DFT results

At the DFT-PBEsol level, zinc on the copper site (next to 8 Cu) in Cu4 Pd3 (space group R-3) (1 out of 16) shows a substitutional energy of -0.70 eV.
According to OFR2, Co1 Ni5 (space group P2/m) has a near-Fermi-level density of states (DOS, window half-width ≈ 0.2 eV) of 1.239 states/eV per atom, a DOS spin polarization near EF of -75.07 % and a largest on-site spin moment of 1.743 μ_B.
According to r²SCAN+rVV10+SOC, Sc substituting for Zr (site 1 of 2) in a sheet of Zr4SnSe10 (25% Sc) (remark: doubtful) has a workfunction of 6.39 eV.
According to DFT-PBEsol, the (100) Se4 Sn1 Y5 surface (space group I4/m) (film 13.7 angstroms in thickness) has a surface formation energy of 0.83 J/m^2.